DFT results

Formula, System, Functional, Remark, Isotropic ⁷⁵As hyperfine coupling a [MHz], Axial ⁷⁵As hyperfine coupling b (A∥ = a + 2b) [MHz]
gallium arsenide GaAs, "substitutional Au on the Ga site (AuGa), charge +1, spin 3/2, about C3v symmetry, nucleus: As with 4 Ga at 2.45 to 2.46 Å, 6.17 Å from the atom with the most spin, mean of 3 alike", DD-PBE0 on HSE06 geometries, the ground state is unsure; the isotropic part lacks core polarization, 8.54, 4.58